Calculated properties

Crystal, System, Method, Remark, net Sc atom uptake per ALD cycle at 100 °C [atoms/nm²], net Sc atom uptake per ALD cycle at 200 °C [atoms/nm²]
"thermal ALD of ScSi on Sc/Si-terminated ScSi(010) (axes c < a < b) from Sc(acac)3, then SiCl4, then H2", "doses: 10 Pa for 2 s then 100 Pa for 10 s then 100 Pa for 10 s, with 5 s purges, acac: acetylacetonate", a mean-field microkinetic model on rev-vdW-DF2 (worse than guessing on published processes), "this model missed its lab check; the model has no silicide that is richer in Si; the precursor already loosens a ligand as it lands; the model has no sink for the precursor's carbon, so any that stays limits growth; some by-products' volatility is assumed; saturation is unsure, as dense layers rebuild the surface; no growth of ScSi, with solid C favoured; that may be false, as this functional puts deposition too far uphill", 0.00, 0.00